Task: estimate the r2SCAN result for a Pt-for-Ge substitution (Pt$_{Ge}$) in GeSi$_3$ (space group P$\bar{4}$m2, tetragonal) (ordered alloy) (remark: may be far off, from a poor partition).
Answer: net atomic charge of Pt from Bader analysis, defect charge state +1 -1.72 e, net atomic charge of Pt from Bader analysis, defect charge state 0 -1.83 e and net atomic charge of Pt from Bader analysis, defect charge state -1 -1.93 e

Q: What does r²SCAN+rVV10 give for Pt on Cd's site in zinc-blende CdTe (space group F-43m) (remark: this charge state isn't settled)?
A: The net atomic charge of Pt from Bader analysis, defect charge state +2 is -0.32 e and the net atomic charge of Pt from Bader analysis, defect charge state +1 is -0.33 e.

Task: estimate the r2SCAN result for Pt on Al's site in GaAl7N8 (space group Cm) (an ordered alloy, on the 2a site with 4 N neighbours at a mean 1.90 Å).
Answer: net atomic charge of Pt from Bader analysis, defect charge state -3 -0.63 e

Q: What does r²SCAN+rVV10 give for an interstitial Pt atom (Pt$_{i}$) in cubic InAs (space group F$\bar{4}$3m, cubic)?
A: The net atomic charge of Pt from Bader analysis, defect charge state +1 is -0.57 e and the net atomic charge of Pt from Bader analysis, defect charge state 0 is -0.63 e.

Task: estimate the r2SCAN result for a Pt-for-Mg substitution (Pt$_{Mg}$) in periclase (MgO).
Answer: net atomic charge of Pt from Bader analysis, defect charge state +2 1.47 e, net atomic charge of Pt from Bader analysis, defect charge state +1 1.12 e, net atomic charge of Pt from Bader analysis, defect charge state 0 0.73 e, net atomic charge of Pt from Bader analysis, defect charge state -1 0.19 e and net atomic charge of Pt from Bader analysis, defect charge state -2 -0.45 e

Q: What does r2SCAN give for a Pt-for-Zr substitution (Pt$_{Zr}$) in t-ZrO$_2$?
A: The net atomic charge of Pt from Bader analysis, defect charge state +5 is 2.10 e, the net atomic charge of Pt from Bader analysis, defect charge state +4 is 2.05 e, the net atomic charge of Pt from Bader analysis, defect charge state +3 is 1.90 e, the net atomic charge of Pt from Bader analysis, defect charge state +1 is 1.87 e, the net atomic charge of Pt from Bader analysis, defect charge state 0 is 1.67 e and the net atomic charge of Pt from Bader analysis, defect charge state -2 is 0.86 e.

Task: estimate the r2SCAN result for an interstitial Pt atom (Pt$_{i}$) in B-Ta$_2$O$_5$.
Answer: net atomic charge of Pt from Bader analysis, defect charge state +6 1.89 e, net atomic charge of Pt from Bader analysis, defect charge state +5 1.78 e, net atomic charge of Pt from Bader analysis, defect charge state +4 1.60 e, net atomic charge of Pt from Bader analysis, defect charge state +2 0.93 e and net atomic charge of Pt from Bader analysis, defect charge state 0 0.17 e

Task: estimate the r2SCAN result for a Pt-for-Si substitution (Pt$_{Si}$) in 3C-SiC (remark: this charge state isn't settled).
Answer: net atomic charge of Pt from Bader analysis, defect charge state 0 0.32 e